Computed values

body-centered cubic niobium
functional: GGA-PBEsol
N(E) within ~0.2 eV of E_F: 1.482 states/eV per atom
mean carrier speed at the Fermi energy: 5.728 10⁵ m/s